When cubic Ca₂NdRuO₆ (calcium neodymium ruthenium oxide) in Fm3̄m, cubic (on the lattice of Ba2NdRuO6) is calculated with r²SCAN (remark: doubtful: the run may have ended in a false, metastable or unconverged electronic or spin state), the density of states within about 0.2 eV of the Fermi energy is 0.790 states/eV per atom, the spin polarisation near the Fermi level is 5.07 % and the maximum spin magnetic moment on a single atom is 2.506 μ_B.
When tetragonal Mn₂CoInN (manganese cobalt indium nitride) in P4/mmm, tetragonal (+1% biaxial strain in the (001) plane) is calculated with r²SCAN, the density of states within about 0.2 eV of the Fermi energy is 0.655 states/eV per atom, the spin polarisation near the Fermi level is -64.14 % and the maximum spin magnetic moment on a single atom is 3.024 μ_B.
We ran TPSS on CrMnPd6 in P4/mmm (on the lattice of CrMnNi6) and found that its density of states within about 0.2 eV of the Fermi energy is 0.751 states/eV per atom, its spin polarisation near the Fermi level is 54.40 % and its maximum spin magnetic moment on a single atom is 3.238 μ_B.
When W5Co in Cmmm (-2.25% uniaxial strain along [100], other dimensions held) is calculated with GGA-PBEsol, the density of states within about 0.2 eV of the Fermi energy is 0.847 states/eV per atom, the spin polarisation near the Fermi level is -31.14 %, the maximum spin magnetic moment on a single atom is 1.189 μ_B, the ΔE vs. the undeformed cell is 11.60 meV atom⁻¹ and the uniaxial stress (+ tensile, − compressive) is -11.35 GPa.
When rhombohedral Au-Pb compound Au₂Pb₅ in R3̄m, rhombohedral is calculated with r²SCAN, the density of states within about 0.2 eV of the Fermi energy is 0.517 states/eV per atom, the G_Hill is 6.36 GPa, the E_Hill is 18.33 GPa, the elastic modulus C11 is 61.58 GPa, the elastic modulus C12 is 48.02 GPa and the elastic modulus C13 is 50.94 GPa.
When rhombohedral Ti₂TlN (titanium thallium nitride) in R3m, rhombohedral is calculated with HSE06, the density of states within about 0.2 eV of the Fermi energy is 0.365 states/eV per atom and the mean Fermi velocity ⟨vF⟩ is 4.754 10⁵ m/s.
We ran GGA-PBEsol on tetragonal EuPtGe₃ (europium platinum germanide) in I4mm, tetragonal (remark: doubtful: the average over energy may be far from the value at the Fermi level itself, and can even change the other way) and found that its density of states within about 0.2 eV of the Fermi energy is 0.787 states/eV per atom and its spin polarisation near the Fermi level is 59.05 %.
When monoclinic Fe-Pd-Ni compound Fe₂Pd₂Ni₃ in C2/m, monoclinic (+1.6% biaxial strain in the (001) plane) is calculated with SOGGA, the density of states within about 0.2 eV of the Fermi energy is 0.992 states/eV per atom, the spin polarisation near the Fermi level is -70.81 % and the maximum spin magnetic moment on a single atom is 2.868 μ_B.